Calculated properties

Task: estimate the r²SCAN+rVV10 result for a free-standing (111) film of 5 cation layers cut from monoclinic (P21/c) Hf0.5Zr0.5O2 (Hf and Zr in alternate planes, with 2 H2O taken up on each face per 49 Å² cell) (remark: not checked against measurements; sensitive to the arrangement of H).
Answer: average bond length of 2-fold coordinated O at the surface with the higher vacuum level 2.07 Å, mean Bader charge on O atoms coordinated to 2 cations on the higher-vacuum-level face -1.32 e, average bond length of 3-fold coordinated O at the surface with the higher vacuum level 2.13 Å, mean Bader charge on O atoms coordinated to 3 cations on the higher-vacuum-level face -1.32 e, average bond length of 4-fold coordinated O at the surface with the higher vacuum level 2.20 Å and mean Bader charge on O atoms coordinated to 4 cations on the higher-vacuum-level face -1.35 e

Q: What does r²SCAN+rVV10 give for an unsupported 6-cation-layer ZrO2 (100) slab cleaved from the centrosymmetric orthorhombic Pbcn phase (pristine surface, indexed using lattice parameters 5.0, 5.6 and 5.2 Å) (remark: not checked against measurements; the Pbcn crystal isn't quite a minimum; it may have no barrier to the lower form; only metastable)?
A: The average metal–oxygen bond distance for O bonded to 2 cations on the side with the lower vacuum level is 1.98 Å, the Bader charge averaged over O sites bound to 2 cations on the face of lower vacuum level is -1.20 e, the average metal–oxygen bond distance for O bonded to 4 cations on the side with the lower vacuum level is 2.29 Å and the Bader charge averaged over O sites bound to 4 cations on the face of lower vacuum level is -1.39 e.

Q: What does r²SCAN+rVV10 give for a slab model of the orthorhombic Pca21 HfO2 (101) surface (free-standing, 8 cation layers) (polarization axis c, -3% applied biaxial strain, 1 OH⁻ bound to the positively poled surface and as many H⁺ to the negatively poled one per 34 Å² cell) (remark: not checked against measurements)?
A: The mean bond length of oxygen with 2 cation neighbours on the negatively polarised face is 1.96 Å, the average Bader charge of O bonded to 2 cations at the negative polar face is -1.25 e, the mean bond length of oxygen with 3 cation neighbours on the negatively polarised face is 2.11 Å, the average Bader charge of O bonded to 3 cations at the negative polar face is -1.31 e, the average bond length of OH coordinated to 2 cations on the negatively polarized surface is 2.19 Å and the average Bader charge q_B of OH bridging 2 cations on the negatively polarised face is -0.69 e.